Within DFT (r2SCAN), Y3Rh2Au3 (space group P-62m) is found to have a room-temperature resistivity of 29.2 micro-ohm cm.
the zirconium tantalum carbide Zr2Ta2C3 (space group C2/m) was studied in DFT (r2SCAN), where its room-temperature resistivity equals 19.8 micro-ohm cm.
ZrNbN (space group P4/nmm) was studied in DFT (r2SCAN), where its room-temperature resistivity equals 24.4 micro-ohm cm.
Within DFT (PBEsol), the erbium nickel arsenide ErNi4As2 (space group P42/mnm) is found to have a room-temperature resistivity of 31.9 micro-ohm cm.